crystal, symmetry, expt., theory, result
Sr3ZnTc2O9, P-3m1, -, r²SCAN, convex hull distance ΔE_hull 3 meV per atom; crystal binding energy relative to isolated atoms 5.34 eV per atom; density ρ 5.99 g/cc
Sr2ZnBiN, P21/m, -, r2SCAN+rVV10, K_0 48 GPa
Sc2Cu2Ag, P4/mbm, -, r²SCAN, CIELAB lightness L* 73; colour parameter a* 8; b* -4; C* (CIELAB color) 9
Mg4MnSe5, I-4, -, r2SCAN+rVV10, n-type DOS effective mass 0.25 m₀; CB effective density of states at room temperature 3.1e+18 cm⁻³; gap to the next-higher conduction band in the same spin channel 0.42 eV; effective hole mass 2.4 m₀; DOS effective mass m*_DOS (holes) 3.9 m₀; effective density of states in the valence band at room temperature 1.9e+20 cm⁻³
hexagonal La2O2S, P-3m1, -, GW (G0W0@r2SCAN), calculated E_g^dir 5.42 eV; quasiparticle weight at the valence band maximum 0.78; QP weight at the CBM 0.82; calculated E_g^SOC 4.64 eV; calculated spin-orbit-corrected direct band-gap energy 5.39 eV
(NH3OH)2TiF6·2H2O, P21/c, -, r2SCAN+U+rVV10, K_0 30 GPa
Mn5V2O8(OH)4, C2/m, -, r2SCAN+U shifted to the HSE06 gap, direct absorption onset at α = 1 μm⁻¹ 2.97 eV; calculated E_onset − E_g 0.01 eV; direct absorption onset at α = 10 μm⁻¹ 3.28 eV; absorption coefficient at 589 nm from direct transitions 0.00 per μm; η_max of an ideal 0.5 μm thick solar cell (direct transitions only) 4.9 %
Ti6Ru5Ir, Immm, -, r²SCAN, heat of formation -0.86 eV per atom
GdAsO3, P21/c, -, r²SCAN, mean Bader basin volume V_Bader of Gd 14.6 Å^3; mean Bader basin volume V_Bader of As 11.9 Å^3; mean Bader basin volume V_Bader of O 12.8 Å^3
Au2SeS, Cm, -, r2SCAN+rVV10, in-plane electron effective mass 0.24 m₀; n-type DOS effective mass 0.82 m₀; CB effective density of states at room temperature 1.9e+19 cm⁻³; energy separation to the next conduction band 3.26 eV; effective hole mass 0.54 m₀; in-plane hole effective mass 0.61 m₀
LaYAuZn, P4mm, -, r²SCAN, wavelength of the reflectance dip 530 nm; reflectance at the dip 52 %
NaSr4B3N6, Im-3m, -, r²SCAN, asymmetry parameter η of the B EFG tensor 0.00; B quadrupolar coupling magnitude 3.50 MHz; highest NQR transition frequency for B 1.75 MHz; electric field gradient (EFG) V_zz at nitrogen nuclei -1.13 ×10²¹ V/m²; asymmetry parameter η of the N EFG tensor 0.00; N quadrupolar coupling magnitude 0.557 MHz
AgAu10Ga2, Fmmm, -, r²SCAN, number of electrons in occupied 4d states per Ag atom 9.9; centroid of the occupied Ag 4d PDOS (E_F = 0) -4.08 eV; number of electrons in occupied 5d states per Au atom 9.7; centroid of the occupied Au 5d PDOS (E_F = 0) -4.48 eV; number of electrons in occupied 4s states per Ga atom 1.2; centroid of the occupied Ga 4s PDOS (E_F = 0) -7.80 eV
Sr2Sn, Pnma, "density 4.29 g/cm³ (NiSiTi type, X-ray diffraction)", r²SCAN, convex hull distance ΔE_hull 0.0 meV per atom; crystal binding energy relative to isolated atoms 3.04 eV per atom; density ρ 4.25 g/cc; formation enthalpy with spin-orbit coupling -0.755 eV per atom
Cs2AgRuCl6, Fm-3m, -, r2SCAN+rVV10, density ρ 4.38 g/cc
TlMoBr6, P-1, -, r2SCAN+U+rVV10, conduction-band effective mass 1.00 m₀
Ca2PtSb, P21/m, -, r2SCAN+rVV10, real dielectric function ε_1(633 nm) 7.8; absorptive part ε_2 of the complex permittivity for 633 nm light 18
NbRuPtZn, I-4m2, -, r²SCAN, Nb 4d contribution to N(E_F) in states per eV per Nb atom 0.50; Ru 4d contribution to N(E_F) in states per eV per Ru atom 0.42; Pt 5d contribution to N(E_F) in states per eV per Pt atom 0.17; Zn 3d contribution to N(E_F) in states per eV per Zn atom 0.012
Sc2Co3Ge4, Cmce, -, r²SCAN, shortest Co–Ge distance 2.34 Å; shortest Sc–Ge distance 2.80 Å
TlNpO3(TeO3), P1, -, r2SCAN shifted to the HSE06 gap with spin–orbit coupling, calculated E_onset − E_g 0.07 eV; direct absorption onset at α = 10 μm⁻¹ 3.36 eV; absorption coefficient at 589 nm from direct transitions 0.00 per μm; η_max of an ideal 0.5 μm thick solar cell (direct transitions only) 12.9 %
Pd7ZnBi2As2, C2/m, -, r²SCAN, CIELAB lightness L* 85; colour parameter a* 2; b* 3; C* (CIELAB color) 4
Ba2Sr4Ca3, Fmmm, -, r²SCAN, calculated energy gap 0.00 eV
Mg2Rh4In2B, I4/mmm, -, r²SCAN, 450 nm reflectance 43 %; 550 nm reflectance 48 %; 633 nm reflectance 51 %; 650 nm reflectance 53 %
Cs2RbCo(CN)6, P21/c, -, r²SCAN, average volume per atom 22.3 Å³ per atom